Simulation summary

Within r2SCAN+rVV10, La4YS4 (I4/m) is found to have a lanthanum 5d occupation number per atom of 2.1, a lanthanum 4f occupation number per atom of 0.2, a centre of gravity of the occupied La 4f states with respect to the Fermi energy of -2.39 eV, an yttrium 4d occupation number per atom of 1.9, a centre of gravity of the occupied Y 4d states with respect to the Fermi energy of -2.44 eV and a sulfur 3p occupation number per atom of 4.5. ZnIn2Ga8 (P4/mmm) was studied in DFT (r2SCAN), where its zinc 3d occupation number per atom equals 9.9, its centre of gravity of the occupied Zn 3d states with respect to the Fermi energy equals -7.99 eV, its indium 5s occupation number per atom equals 1.2, its centre of gravity of the occupied In 5s states with respect to the Fermi energy equals -4.54 eV, its indium 5p occupation number per atom equals 1.6 and its centre of gravity of the occupied In 5p states with respect to the Fermi energy equals -3.86 eV. Within DFT (r2SCAN), B11 TiAg is found to have a titanium 3d occupation number per atom of 2.9, a centre of gravity of the occupied Ti 3d states with respect to the Fermi energy of -1.30 eV, a silver 4d occupation number per atom of 9.8 and a centre of gravity of the occupied Ag 4d states with respect to the Fermi energy of -5.36 eV. NdPt4In (F-43m) was studied in DFT (r2SCAN), where its indium 5p occupation number per atom equals 1.8 and its centre of gravity of the occupied In 5p states with respect to the Fermi energy equals -4.13 eV. Ag3GeI2F6 (C2/m) was studied in DFT (r2SCAN), where its silver 4d occupation number per atom equals 9.8, its centre of gravity of the occupied Ag 4d states with respect to the Fermi energy equals -2.46 eV, its germanium 4s occupation number per atom equals 0.5, its centre of gravity of the occupied Ge 4s states with respect to the Fermi energy equals -8.59 eV, its germanium 4p occupation number per atom equals 0.7 and its centre of gravity of the occupied Ge 4p states with respect to the Fermi energy equals -5.83 eV. Ce3Pb2Sn5 (Cmmm) was studied in DFT (r2SCAN), where its cerium 5d occupation number per atom equals 2.3, its centre of gravity of the occupied Ce 5d states with respect to the Fermi energy equals -2.36 eV, its cerium 4f occupation number per atom equals 1.2, its centre of gravity of the occupied Ce 4f states with respect to the Fermi energy equals -0.39 eV, its lead 6s occupation number per atom equals 1.6 and its centre of gravity of the occupied Pb 6s states with respect to the Fermi energy equals -8.55 eV. Pt5GeSb (P4/mmm) was studied in DFT (r2SCAN), where its platinum 5d occupation number per atom equals 9.1, its centre of gravity of the occupied Pt 5d states with respect to the Fermi energy equals -3.71 eV, its germanium 4s occupation number per atom equals 1.4, its centre of gravity of the occupied Ge 4s states with respect to the Fermi energy equals -10.63 eV, its germanium 4p occupation number per atom equals 2.9 and its centre of gravity of the occupied Ge 4p states with respect to the Fermi energy equals -5.26 eV. Hf6Sn2Si (P-62m) was studied in DFT (r2SCAN), where its silicon 3p occupation number per atom equals 3.0 and its centre of gravity of the occupied Si 3p states with respect to the Fermi energy equals -3.30 eV. Rb2NaInSb2 (Ibam) was studied in r2SCAN+rVV10, where its rubidium 4p occupation number per atom equals 6.0, its occupied Rb 4p band center relative to the valence band maximum equals -12.02 eV, its indium 5s occupation number per atom equals 1.1, its occupied In 5s band center relative to the valence band maximum equals -5.44 eV, its indium 5p occupation number per atom equals 1.9 and its antimony 5s occupation number per atom equals 1.6. Within DFT (r2SCAN), ScHf3Si4 (Pm) is found to have a scandium 3d occupation number per atom of 2.1, a centre of gravity of the occupied Sc 3d states with respect to the Fermi energy of -2.01 eV, a hafnium 5d occupation number per atom of 3.3, a centre of gravity of the occupied Hf 5d states with respect to the Fermi energy of -2.50 eV, a silicon 3p occupation number per atom of 2.9 and a centre of gravity of the occupied Si 3p states with respect to the Fermi energy of -3.83 eV. Sr5CaAg6 (Immm) was studied in DFT (r2SCAN), where its silver 4d occupation number per atom equals 9.9 and its centre of gravity of the occupied Ag 4d states with respect to the Fermi energy equals -4.95 eV. PaSe5 (Cmcm) was studied in r2SCAN+rVV10, where its protactinium 6d occupation number per atom equals 2.8, its protactinium 5f occupation number per atom equals 1.6, its centre of gravity of the occupied Pa 5f states with respect to the Fermi energy equals -2.09 eV, its selenium 4p occupation number per atom equals 4.1 and its centre of gravity of the occupied Se 4p states with respect to the Fermi energy equals -3.31 eV. Within DFT (r2SCAN), SrMg2InSn2 (P-3m1) is found to have a tin 5p occupation number per atom of 3.7 and a centre of gravity of the occupied Sn 5p states with respect to the Fermi energy of -1.85 eV. Sr2GdMoO6 (P2_1/c) was studied in r2SCAN+U, where its gadolinium 5d occupation number per atom equals 1.3, its occupied Gd 5d band center relative to the valence band maximum equals -3.89 eV, its gadolinium 4f occupation number per atom equals 7.1, its occupied Gd 4f band center relative to the valence band maximum equals -3.33 eV, its molybdenum 4d occupation number per atom equals 3.5 and its occupied Mo 4d band center relative to the valence band maximum equals -4.82 eV. Within r2SCAN+U, Cu2CdO3 (Pmmn) is found to have a copper 3d occupation number per atom of 9.2, an occupied Cu 3d band center relative to the valence band maximum of -3.55 eV, a cadmium 4d occupation number per atom of 9.9, an occupied Cd 4d band center relative to the valence band maximum of -6.98 eV, an oxygen 2p occupation number per atom of 5.2 and an occupied O 2p band center relative to the valence band maximum of -2.98 eV. Zr4In2CN (P-3m1) was studied in DFT (r2SCAN), where its carbon 2p occupation number per atom equals 3.3, its centre of gravity of the occupied C 2p states with respect to the Fermi energy equals -3.35 eV, its nitrogen 2p occupation number per atom equals 4.0 and its centre of gravity of the occupied N 2p states with respect to the Fermi energy equals -5.48 eV.